formula & symmetry & system & method & remark & surface energy [J/m²] \\
\hline
TiPdPb & Pnma & (100) surface & DFT-PBEsol & - & 1.32 \\
KGa4AlSnP6 & P3m1 & (01-19) surface & DFT-r2SCAN & may be polar & 0.84 \\
Ge₂Sb₂S₇(0 1 1) surface & #43 & - & DFT-r2SCAN & - & 0.18 \\
ScInO & R-3m & (10-14) surface & DFT-r2SCAN & - & 0.66 \\
HfZrCu & P4/nmm & (213) surface & DFT-r2SCAN & - & 2.07 \\
orthorhombic MgSiN2 & Pna21 & (210) surface & DFT-r2SCAN & may be polar & 2.33 \\
rhombohedral BiI₃(10-14) surface & - & - & r2SCAN+rVV10 & - & 0.20 \\
Ta₂Sc₂SrBa₃O₁₂(2 1 1) surface & #224 & - & DFT-r2SCAN & - & 1.55 \\